Calculated properties

the reaction SiH3CH3* → CH3* + SiH3* on Si-terminated C54-TiSi2(111) precovered with 5.9 I per nm², 1.36 nm² cell by RPBE//rev-vdW-DF2 (remark: the layer has a lower arrangement that the search missed; DFT didn't follow the whole path; the reactant is unbound in this method, so this means little) => activation barrier from the adsorbed reactant 2.31 eV
α-Ga2O3 (R-3c) with Al on 1.56% of the Ga sites (6.5×10²⁰ cm⁻³), periodic array of neutral dopants, at the undoped r2SCAN lattice, no spin-orbit coupling by r²SCAN (remark: not checked against measurements) => shift of the valence band edge on doping (aligned at the host's cores) 0.004 eV, spectral weight kept by the valence band edge 99 %, share of the valence band edge on Al 0.0 %, shift of the conduction band edge on doping (aligned at the host's cores) 0.019 eV, spectral weight kept by the conduction band edge 100 %, share of the conduction band edge on Al 0.3 %
low-cristobalite SiO2(101) (single-silanol coverage: 4.9 nm⁻²), band of the bend of CH bonded to two C (the 5th highest in wavenumber of 8 such; one mode per cell) at the reacting site after the step O-H* + SiPh(OMe)3 → O-SiPh(OMe)2* + MeOH, supercell cross-section 1.6 nm² by GGA-PBEsol (remark: not checked against measurements; another conformer than in r2SCAN+rVV10; the product may have lower forms; rough, from few k-points) => infrared intensity (per cell, summed over both in-plane directions) 0.1 km/mol
amorphous mixed oxide of indium, gallium and zinc in the atomic proportions 3:2:1, O atom (neighbours Ga at 1.87 Å (which has 5 O), In at 2.11 Å (6 O), In at 2.12 Å (6 O)), quenched structure 7, no defects, broadening of 1 eV, energy axis shifted so the ZnO peak matches experiment by LAK with a full core hole on r²SCAN geometries (remark: such values missed their lab check; a learned potential made the glass) => onset of the O K-edge absorption (where the cross-section reaches 0.25 Mb) 531.95 eV, centroid of the O K-edge absorption (over 528 to 548 eV) 538.42 eV, peak energy of the O K-edge absorption (1st of 2 peaks) 534.3 eV, peak energy of the O K-edge absorption (2nd of 2 peaks) 538.3 eV
HF-covered Si(111)-(2×2) adatom–rest-atom reconstruction (5.9 HF per nm², starting from the bare surface), 1.53 nm^2 surface supercell by r²SCAN+rVV10 (remark: a rebuilt layer, which a real surface needn't reach; from a provisional projection) => mean ICOHP of the intact back bonds to Si before the modification (surface Si bonded to 1 H of the added atoms) -5.18 eV, mean ICOHP of the intact back bonds to Si after the modification (surface Si bonded to 1 H of the added atoms) -5.56 eV
Ta5N6 (#193), Si interstitial (Si_i) by r²SCAN (remark: not checked against measurements; the ideal crystal is unstable in this method) => solution energy (against bulk Si) 3.07 eV
amorphous In-Ga-O with In:Ga = 1:2, In atom (bonded to 6 O at 2.08 to 2.39 Å), pristine, quenched model 3 by r²SCAN with semicore states (remark: such values missed their lab check, which had only other elements; a learned potential made the glass) => quadrupole coupling C_Q of ¹¹⁵In -138 MHz
gaseous RhCp(PH3), name: (cyclopentadienyl)(phosphine)rhodium by G0W0@ωB97X-D3(BJ)//ωB97X-D3(BJ) (remark: not checked against measurements; a ground state's spin is unsure) => binding energy of occupied level 7 (counted from the highest, with levels of like energy grouped) 8.9 eV, binding energy of occupied level 8 (counted from the highest, with levels of like energy grouped) 9.1 eV, binding energy of occupied level 9 (counted from the highest, with levels of like energy grouped) 9.7 eV, binding energy of occupied level 10 (counted from the highest, with levels of like energy grouped) 10.2 eV, binding energy of occupied level 11 (counted from the highest, with levels of like energy grouped) 11.5 eV, binding energy of occupied level 12 (counted from the highest, with levels of like energy grouped) 12.0 eV
Nb_5 cluster on a 1T-HfS2 monolayer, putative global minimum, unreacted with the surface by rev-vdW-DF2 (remark: the same calculation in r2SCAN+rVV10 missed its lab check; rests on an intact structure that is metastable against reacting with the surface) => energy to detach one atom as an isolated adatom 0.42 eV
CuAu-I ordered In0.5Ga0.5As, Te–Be complex (TeAs–BeGa), In and Ga in alternate (001) planes (the real alloy is mostly random), charge 0, atom: Te with 1 Be at 2.56 Å, 1 Ga at 2.72 Å and 2 In at 2.84 Å, part of the defect by r²SCAN ΔSCF (remark: such values missed their lab check, which had only other elements; one k-point can split like atoms by about 0.3 eV) => core-level Te 3d binding-energy shift (relative to Te on As's site at charge +1) -0.31 eV, initial-state part of the Te 3d shift (relative to Te on As's site at charge +1) -0.35 eV, final-state (screening) part of the Te 3d shift (relative to Te on As's site at charge +1) 0.04 eV
YAl3N4 (#8), Re replacing Al (ReAl), ordered compound, not a random alloy, Wyckoff site 2a, 4 × N at d_avg = 1.96 Å by HSE => highest stable charge 4 e
platinum (#225), Ru substituting for Pt at the unstable stacking fault for 1/6[11-2] slip on (111) by r²SCAN (remark: not checked against measurements; this method probably overstates the magnetism) => segregation energy (on the site nearest the fault plane, negative if bound) 0.013 eV, segregation energy (on the lowest site near the fault, negative if bound) -0.026 eV, change in the fault energy per 1% of sites (estimated for a dilute random solution) -2.1 mJ/m²
[WO2(HPO4)(OH)(H2O)2]⁻ + H3PO4 = [WO2(H2PO4)2(OH)(H2O)]⁻ + H2O (aqueous), ligand, in any protonation state: phosphate by PBE0-D3(BJ)/SMD//B3LYP-D4 with 12 explicit outer waters (remark: not checked against measurements, and ωB97M-V/SMD's mean absolute error on binding constants is 2.5 log units) => log10 of the equilibrium constant at 25 °C -1.8
HfO2:Sc (Pca2₁, 12.5% cation-site substitution, 3.12% of O sites vacant for charge balance), (111) layer under equibiaxial strain of 0%, one Hf28Sc4O62 special quasi-random cell, domain-wall-free switching with interchange of spacer and polar sublayers by DFT-LDA (remark: the same calculation in r2SCAN+rVV10 missed its lab check; real films switch at far lower fields) => intrinsic coercive field from the path's steepest slope (forward) 11.1 MV/cm, intrinsic coercive field from the path's steepest slope (backward) 11.1 MV/cm
antipolar orthorhombic (Pbca) ZrO2 with Si on 6.25% of the cation sites and Ti on 6.25% of the cation sites, stress-free, one quasi-random Zr28Si2Ti2O64 cell by HSE06 on r²SCAN+rVV10 geometries (remark: not checked against measurements) => computed band gap (counting any defect levels) 4.5 eV
single-layer CuYP2Se6 with the CuInP2S6 structure, in a form with the mobile ion in the middle plane, moved towards the other metal, on the polar form's lattice by GGA-PBEsol (remark: not checked against measurements) => energy relative to the polar form -16.16 meV per 10-atom cell